First-principles data

Within r2SCAN+rVV10, LaSnS in P4/nmm is found to have a bandwidth of hyperbolic dispersion of 0.51 eV, a C* value in CIELAB colour space of 6, a L* of 66, an a* value of 5, a yellowness (b*) of 2 and a plasma energy (minimum over polarisation directions) of 1.49 eV. Within r2SCAN meta-GGA, the ZrLiSe$_{2}$ (10-11) surface in P-3m1 is found to have a surface energy σ of 0.57 J/m^2. Within HSE06, on the structure from r2SCAN+rVV10, of the electrons alone, at long wavelengths, downeyite (selenium dioxide) is found to have an optical birefringence from the HSE06 hybrid functional of 0.213 and a refractive index n (HSE06) of 1.930. In experiments on it, the size of the birefringence is 0.03 (at 589 nm) and the refractive index is 1.76 (at 589 nm). InLiSb$_{4}$ in F222 (temperature: 300) was studied in r2SCAN+rVV10, where its r2SCAN-BTE phonon thermal conductivity at room temperature, maximised over all directions equals 4.64 W m-1 K-1, its direction-averaged phonon thermal conductivity of the isotopically pure crystal at room temperature from the Boltzmann transport equation with r2SCAN equals 3.04 W m-1 K-1, its fractional four-phonon contribution to the inverse lifetime of heat-carrying phonons at room temperature from Boltzmann transport theory at the r2SCAN level equals 13.8 %, its phonon MFP at 50% of cumulative κ$_{L}$ at room temperature from the Boltzmann transport equation with r2SCAN equals 48.8 nm, its κ$_{L}$ along a at room temperature (BTE, r2SCAN) equals 4.64 W m-1 K-1 and its lattice contribution to the thermal conductivity along b at room temperature (Boltzmann transport, r2SCAN meta-GGA) equals 1.10 W m-1 K-1. AgGaSi2AsP3 in P1 (temperature: 300, grain: 50, mass of: Si, mass: 72.6) was studied in Boltzmann equation in the hybrid HSE06, with Si's mass set to 72.6, where its relative coherence contribution to the lattice thermal conductivity at room temperature (BTE, HSE06, mass of one element modified) equals 0.31 %, its HSE06-BTE ratio of four-phonon to total scattering for heat-conducting modes at room temperature, with the mass of one atomic species altered equals 8.0 %, its median mean free path for heat conduction at room temperature from the phonon Boltzmann equation with HSE06 and a modified mass for one element equals 343.3 nm, its a-axis lattice thermal conductivity at room temperature (BTE, HSE06, atomic mass of one element modified) equals 17.24 W m-1 K-1, its lattice thermal conductivity along the b axis at room temperature from the Boltzmann transport equation in HSE06 with the atomic mass of one element changed equals 16.93 W m-1 K-1 and its lattice thermal conductivity along the c axis at room temperature (BTE, HSE06) with the atomic mass of one element altered equals 16.23 W m-1 K-1. PtPbS in P2$_{1}$3 was studied in r2SCAN meta-GGA, where its net spin moment equals 0.00 μ_B/atom. Within Boltzmann equation in r2SCAN+rVV10, Mg$_{3}$H$_{2}$O$_{2}$ in R-3m (temperature: 300) is found to have an average κ$_{L}$ at room temperature (BTE, r2SCAN) of 19.51 W m-1 K-1, a r2SCAN+vdW average phonon linewidth-to-frequency ratio at room temperature of 1.1 % and a relative coherence contribution to the lattice thermal conductivity at room temperature (BTE, r2SCAN) of 1.00 %. Within HSEsol, ZnCdP$_{4}$ in Pc (remark: without LO-TO splitting) is found to have a highest optical phonon frequency at Γ of 490 1/cm. Within r2SCAN+D4, the PNS (001) surface in P2$_{1}$2$_{1}$2$_{1}$ is found to have a surface energy σ of 0.61 J/m^2. The (010) surface of CrVO2(OH)2 in P21/c was studied in r2SCAN+rVV10, where its surface energy σ equals 1.60 J/m^2. SnSb$_{2}$ in P4/mmm was studied in r2SCAN+rVV10, where its volume equals 28.6 A^3/atom. Within r2SCAN meta-GGA, BiTiWO6 in F-43m is found to have an energy width ΔE of the transparent range above the lowest plasmon resonance of 1.67 eV, a bandwidth of hyperbolic dispersion of 0.00 eV, a C* value in CIELAB colour space of 24, a L* of 33, an a* value of -6 and a yellowness (b*) of -23. Within HSE06 hybrid DFT, PtSe in P4$_{2}$/m is found to have a volume of 19.7 A^3/atom. Within a photodiode's simulation (drift-diffusion, with HSE06's gap and AMSET on r2SCAN's bands), SrLaGaSnO6 in P21 (wavelength: 248, thickness: 2000, diameter: 50, bias: 3, gap: HSE06, bands: semilocal) is found to have a photodetector bandwidth of 4.75 GHz, a quantum efficiency at a wavelength of 248 nm of 100 %, an efficiency-bandwidth product of 4.75 GHz and a saturation photocurrent density of 672.8 A/cm². Within r2SCAN meta-GGA, Y$_{6}$Li$_{2}$N$_{7}$ in R-3m is found to have a bulk modulus B of 147 GPa. Sc$_{4}$Ag$_{3}$LiS$_{8}$ in R-3m was studied in r2SCAN meta-GGA, where its formation energy equals -1.55 eV/atom.